1. Al(CH$_{3}$)Br$_{2}$(ads) → Al(CH$_{3}$)Br(ads) + Br(ads) on the Mo(111) surface: optB88-vdW//rev-vdW-DF2 (remark: the same calculation in rev-vdW-DF2 missed its lab check) reaction barrier measured from the adsorbed reactant 0.16 eV, transition-state level on the energy profile, with the gas-phase reactant as zero -3.46 eV
2. the reaction CH3CH2O* → CH3CHO* + H* on Ru(0001): r2SCAN+rVV10//rev-vdW-DF2 (remark: the same calculation in rev-vdW-DF2 missed its lab check) reaction barrier measured from the adsorbed reactant 0.75 eV